First-principles data

compound & space group & functional & remark & result \\
\hline
ScGaAl & #194 & DFT (r2SCAN) & - & dip position in the reflection spectrum 500 nm; R at the reflectance dip 47 % \\
Ti$_5$Ge$_2$Sb$_2$ & #64 & DFT (r2SCAN) & - & ΔE$_f$ -0.67 eV/atom \\
Ca4Ga3 & R-3m & DFT (r2SCAN) & - & C$_{abs}$/V of a small sphere in water (400–700 nm) 28 μm²/μm³; C$_{abs}$/V of a small sphere in water (700–1350 nm) 5.1 μm²/μm³ \\
C$_{10}$H$_{14}$O$_5$ & #9 & r2SCAN+rVV10 & - & ΔE$_f$ -0.42 eV/atom \\
Mn$_2$Fe$_2$IrPtAl$_2$ & #115 & DFT (r2SCAN) & metallic, and in good metals electrons carry most of the heat & Pugh ratio (K/G) 2.41; longitudinal wave velocity 4.95 km/s; transverse speed of sound 2.56 km/s; average sound speed v$_{avg}$ 2.87 km/s; θ$_D$ 358 K; minimum phonon thermal conductivity 0.99 W/m·K \\
C$_{12}$H$_8$F$_2$OS & #2 & r2SCAN+rVV10 & - & oxygen electric field gradient (V$_{zz}$) 15.1 ×10²¹ V/m²; oxygen electric field gradient (EFG) asymmetry parameter 0.67; magnitude of e²qQ/h at the O site 9.36 MHz; highest NQR transition frequency for O 2.62 MHz; sulfur electric field gradient (V$_{zz}$) 16.8 ×10²¹ V/m²; sulfur electric field gradient (EFG) asymmetry parameter 0.12 \\
FrLiS & P4/nmm & r2SCAN+rVV10 & - & shear elastic modulus 15.6 GPa; E 38.6 GPa; Poisson's ratio σ 0.24; D$_{calc}$ 5.41 g/cm3; B 23.4 GPa; universal anisotropic index 1.7 \\
LaCuAl & #189 & DFT (r2SCAN) & - & R at λ = 450 nm 56 %; R at λ = 550 nm 60 %; R at λ = 633 nm 59 %; R at λ = 650 nm 59 % \\
CaAl12O19 & P63/mmc & DFT (r2SCAN) & - & mean atoms-in-molecules (AIM) charge on Ca 1.65 e; mean atoms-in-molecules (AIM) charge on Al 2.58 e; mean atoms-in-molecules (AIM) charge on O -1.72 e \\
ZrAgAu$_6$ & #12 & DFT (r2SCAN) & - & number of 4d electrons per zirconium atom in filled states 3.1; zirconium 4d band centre (filled states only, Fermi level at zero) -3.14 eV; number of 4d electrons per silver atom in filled states 9.9; silver 4d band centre (filled states only, Fermi level at zero) -4.48 eV; number of 5d electrons per gold atom in filled states 9.7; gold 5d band centre (filled states only, Fermi level at zero) -4.66 eV \\
Y$_2$CuGe & #38 & DFT (r2SCAN) & - & mean atoms-in-molecules (AIM) charge on Y 1.62 e; mean atoms-in-molecules (AIM) charge on Cu -1.42 e; mean atoms-in-molecules (AIM) charge on Ge -1.82 e \\
GdPt$_2$Si & #62 & DFT (r2SCAN) & - & minimum Pt–Si interatomic distance 2.48 Å; minimum Gd–Pt interatomic distance 2.98 Å \\